DFT results

The (10-10) surface of GaAl2As3 in P63mc (6.9 Å film) was studied in HSEsol, where its E_vac − E_CBM equals 3.69 eV. Within HISS, a KInS(001) slab in Cmcm (6.0 Å thick) is found to have an E_vac − E_CBM of 2.14 eV.